Ir1 Pd2 Rh5 [I4/mmm] was studied in DFT (r2SCAN), where its bulk modulus B0 equals 259 GPa.

Ag1 Sb1 Se4 Tl2 [C2] was studied in r2SCAN+rVV10, where its Tl 6s PDOS per atom integrated over occupied states equals 1.9, its centroid of the occupied Tl 6s PDOS (E_VBM = 0) equals -4.71 eV, its Tl 6p PDOS per atom integrated over occupied states equals 1.0, its Ag 4d PDOS per atom integrated over occupied states equals 9.8, its centroid of the occupied Ag 4d PDOS (E_VBM = 0) equals -3.68 eV and its Sb 5s PDOS per atom integrated over occupied states equals 1.5.

Rb1 S4 Si1 Yb1 [P2₁2₁2₁] was studied in r2SCAN+rVV10, where its Rb 4p PDOS per atom integrated over occupied states equals 6.0, its centroid of the occupied Rb 4p PDOS (E_VBM = 0) equals -9.94 eV, its Yb 5d PDOS per atom integrated over occupied states equals 1.9, its Yb 4f PDOS per atom integrated over occupied states equals 13.3, its centroid of the occupied Yb 4f PDOS (E_VBM = 0) equals -1.49 eV and its Si 3p PDOS per atom integrated over occupied states equals 2.2.

Within DFT (r2SCAN), SrIrAl3 [Imma] is found to have a ρλ product along the least favorable axis of 62.1 ×10⁻¹⁶ Ω m².